Calculated properties

crystal	system	method	Mo-F distance at the transition state (a bond that the reaction forms) [Å]	Mo-F distance at the transition state (a bond that the reaction breaks, shortest of 3) [Å]	Mo-F distance at the transition state (a bond that the reaction breaks, longest of 3) [Å]	lower bound on the transition state's imaginary frequency [cm-1]
Mo(110) with 0.9 F/nm² on the terrace	etch step *MoO2F + *F → MoO2F2(g) (the Mo is an adatom, and takes F from the terrace), simulation cell with a 1.12 nm² cross-section parallel to the surface	r2SCAN+rVV10	2.49	2.08	3.46	195